1. Be2Hf (P6/mmm, hexagonal): r2SCAN σ_abs/V for a small spherical nanoparticle in water at λ = 400–700 nm 28 μm²/μm³, σ_abs/V for a small spherical nanoparticle in water at λ = 700–1350 nm 5.4 μm²/μm³
2. SmCo12B6 (R-3m): r2SCAN atomic volume 9.8 Å³/atom
3. Y2CuAuAl6 (P4mm): r2SCAN g(EF) 0.25 per eV per atom
4. AgAu2Sr5 (I4/mcm, tetragonal): r2SCAN average net Bader charge per Sr atom 1.18 e, average net Bader charge per Ag atom -2.13 e, average net Bader charge per Au atom -1.80 e
5. Cs2F6RbY (P-1, triclinic): r2SCAN minimum Y–F interatomic distance 2.17 angstrom, minimum Rb–F interatomic distance 2.72 angstrom, minimum Cs–F interatomic distance 3.00 angstrom
6. Au2Cs2GeS4 (Fddd, orthorhombic): r²SCAN+rVV10 average net Bader charge per Cs atom 0.82 e, average net Bader charge per Au atom 0.06 e, average net Bader charge per Ge atom 1.36 e, average net Bader charge per S atom -0.78 e
7. AlB2-type Al2Th: r2SCAN single-crystal elastic constant C11 192 GPa, single-crystal elastic constant C12 49.1 GPa, single-crystal elastic constant C13 61.8 GPa, single-crystal elastic constant C33 112 GPa, single-crystal elastic constant C44 79.4 GPa
8. ScIrZn2 (I4/mmm): r2SCAN shear modulus of elasticity 54.7 GPa, Young's modulus E 146 GPa, Poisson ratio (ν) 0.33, D_calc 10.1 g cm⁻³, bulk modulus under hydrostatic loading 145 GPa, universal anisotropy index A^U 1.4
9. BaCsF6V (Imma, orthorhombic): r²SCAN+U formation energy from the elements -3.53 eV atom⁻¹
10. AuGa3Ni4 (P4/mmm, tetragonal): r2SCAN ε′(633 nm) -4.2, imaginary part of the dielectric constant at a wavelength of 633 nm 13
11. AgS2Sc (P3m1, trigonal): r²SCAN shifted to the HSE06 gap static refractive index n(0) 2.60, ion-clamped dielectric constant 6.75, refractive index at a wavelength of 589 nm 2.81, long-wavelength refractive-index anisotropy 0.085, optical birefringence at 589 nm 0.119, Abbe number (νd) 8.5
12. Sc2MgRh2 (P4/mbm): r2SCAN mean Sc Bader volume 10.9 Å^3, mean Mg Bader volume 8.5 Å^3, mean Rh Bader volume 29.9 Å^3
13. NiO6PuSr (C2/c, monoclinic): r²SCAN+U O 2p PDOS per atom integrated over occupied states 4.7, occupied O 2p band center relative to the valence band maximum -2.46 eV
14. CuNiO2 (C2/m): r²SCAN+U single-crystal elastic constant C46 -18.5 GPa
15. CaLa4Se5 (I4/m, tetragonal): r²SCAN+rVV10 σ_abs/V for a small spherical nanoparticle in water at λ = 400–700 nm 23 μm²/μm³, σ_abs/V for a small spherical nanoparticle in water at λ = 700–1350 nm 28 μm²/μm³
16. La2O2Te (P63/mmc): r2SCAN bulk modulus divided by modulus of rigidity 1.91, compressional wave velocity 4.79 km/s, shear sound velocity 2.66 km/s, average speed of sound 2.96 km/s, Debye characteristic temperature 311 K, minimum lattice thermal conductivity κ_min 0.70 W m⁻¹ K⁻¹
17. F5MgMo (C2/c, monoclinic): HSE06 calculated minimum direct energy gap 4.02 eV
18. V2Ni9Pd (P4/mmm): r2SCAN net spin moment 0.00 μB per atom
19. HfPRh (P21/m, monoclinic): r2SCAN average net Bader charge per Hf atom 1.74 e, average net Bader charge per Rh atom -0.64 e, average net Bader charge per P atom -1.10 e
20. AlMoO6V (P42nm, tetragonal): r²SCAN+U atomic volume 9.9 Å³/atom
21. Br4F6Ta (P21/c, monoclinic): r²SCAN+rVV10 calculated energy gap 0.30 eV
22. ordered BaGe0.5Si1.5O5 (P21, monoclinic): r2SCAN germanium electric field gradient (Vzz) -10.2 ×10²¹ V/m², electric field gradient asymmetry η at the germanium nucleus 0.09, size of the Ge NMR quadrupolar coupling CQ 48.5 MHz, maximum germanium nuclear quadrupole resonance (NQR) frequency 8.08 MHz
23. CaRuB (P-6m2): r2SCAN average net Bader charge per Ca atom 1.36 e, average net Bader charge per Ru atom -0.92 e, average net Bader charge per B atom -0.43 e
24. SrMnCr2O8 (P-3m1): r²SCAN+U bulk modulus divided by modulus of rigidity 3.03, compressional wave velocity 5.25 km/s, shear sound velocity 2.51 km/s, average speed of sound 2.83 km/s, Debye characteristic temperature 342 K, minimum lattice thermal conductivity κ_min 0.94 W m⁻¹ K⁻¹